DFT results

Compound & Space group & System & Method & Remark & Result \\
\hline
Mo2CoNiSi2 & R3m & substitutional Zn impurity at the Si site (Zn_Si) (4-fold site), substituted fraction x = 1/8 & HISS & doubtful: the k-mesh, or the interpolation on it, may be too coarse & density of states within about 0.4 eV of the Fermi level 0.665 states/eV per atom \\
CaMgSn6 & P4/mmm & substitutional Ta impurity at the Ca site (Ta_Ca), substituted fraction x = 1/4 & DFT-PBEsol & - & density of states within about 0.4 eV of the Fermi level 0.473 states/eV per atom \\
CaYAu2Ga4 & Amm2 & substitutional Mg impurity at the Ca site (Mg_Ca), substituted fraction x = 1/4 & DFT-PBEsol & - & density of states within about 0.4 eV of the Fermi level 0.287 states/eV per atom \\
RuAgO4 & P-1 & - & DFT-PBEsol & - & density of states within about 0.4 eV of the Fermi level 0.519 states/eV per atom \\
CdI2-type HfTe2 & - & substitutional Pt impurity at the Hf site (Pt_Hf), substituted fraction x = 1/9 & DFT-r2SCAN & - & density of states within about 0.4 eV of the Fermi level 0.223 states/eV per atom \\
MgAu5Bi & P4/mmm & neutral interstitial Au (Au_i), 28-atom supercell & HSE03 & - & density of states within about 0.4 eV of the Fermi level 0.294 states/eV per atom \\
TiNbGaC & P-3m1 & - & OFR2 & - & density of states within about 0.4 eV of the Fermi level 0.348 states/eV per atom \\
2H-NbSe2 & P63/mmc & substitutional S impurity at the Se site (S_Se), substituted fraction x = 1/16 & rVV10 & doubtful: the cells may differ in a second way, such as a distortion that only some of them made, so their differences needn't come from the stated change & density of states within about 0.4 eV of the Fermi level 0.734 states/eV per atom \\
TaNbGe4 & C2/m & - & HISS & - & density of states within about 0.4 eV of the Fermi level 0.225 states/eV per atom \\
TaNbC2 & P31m & neutral Ta vacancy (3-fold site), 36-atom cell & DFT-r2SCAN & - & density of states within about 0.4 eV of the Fermi level 0.391 states/eV per atom \\
A15 V3Pt & Pm-3n & substitutional Mo impurity at the vanadium site (Mo_V), substituted fraction x = 1/24 & DFT-PBEsol & - & density of states within about 0.4 eV of the Fermi level 1.227 states/eV per atom \\
MnPt2Cu5 & Pbam & neutral Mn vacancy (V_Mn), 32-atom supercell & HISS & - & density of states within about 0.4 eV of the Fermi level 0.182 states/eV per atom; spin polarisation near the Fermi level -0.80 %; net spin moment of the cell 4.887 μB; largest spin moment on one atom 4.439 μB \\
TaNi6Ga & P-6m2 & neutral Ni vacancy (V_Ni) (site 1 of 2), 24-atom supercell & optB88-vdW & - & density of states within about 0.4 eV of the Fermi level 0.625 states/eV per atom \\
BaPt4Ge12 & Im-3 & Al substituting for Pt, 1 in 8 & DFT-HSE06 & - & density of states within about 0.4 eV of the Fermi level 0.395 states/eV per atom \\
CdSn2Te3 & I4/mmm & substitutional Bi impurity at the Sn site (Bi_Sn), substituted fraction x = 1/10 & DFT (LDA) & - & density of states within about 0.4 eV of the Fermi level 0.211 states/eV per atom \\
Ba11SrZn12Ga4 & P1 & - & DFT-r2SCAN & - & density of states within about 0.4 eV of the Fermi level 0.779 states/eV per atom \\